r²SCAN ΔSCF on r²SCAN+rVV10 geometries run on hydroxylated α-cristobalite SiO2(101) (single silanols, 4.9 OH/nm²), O atom (in a molecule with no bond to the surface; bonded to H and C; donating an H bond to O) of intact adsorbed EtCOOH, coverage 0.61 per nm² (remark: its lab check passed, but had no case like this) finished: O 1s BE (vs. E_vac of the adsorbate-free surface, one-point calibration to experiment) = 539.33 eV, ΔBE(O 1s) vs. the substrate peak = 1.36 eV, O 1s initial-state shift vs. the substrate line = 0.99 eV, relaxation contribution to the O 1s chemical shift with respect to the substrate peak = 0.37 eV